Task: estimate the DFT (PBEsol) result for wurtzite AlN with Mg on 16.7% of the cation sites and Sn on 16.7% of the cation sites (stress-free, one quasi-random Al32Mg8Sn8N48 cell, single domain) (remark: not checked against measurements).
Answer: piezoelectric constant e33 1.57 C/m², piezoelectric constant e31 -0.66 C/m², piezoelectric constant e15 -0.39 C/m² and piezoelectric constant e31,f of a clamped film -1.19 C/m²

Q: What does LC-ωPBE-D3(BJ)/SMD//B3LYP-D4 give for the aqueous oxidation of the Ge-Ge bond of GeH(GeH3)F-GeH3 (a cluster model of germanium) by H2O2 (3 further explicit waters, etchant at 1 mol/L, multistep oxidation) (remark: this method missed its lab check; in ωB97M-V/SMD it lies below a neighboring minimum, so is no barrier from that side)?
A: The Gibbs energy of the first transition state relative to the separated reactants (Ge-O forms and 2 H transfers, 25 °C) is 66.8 kJ/mol.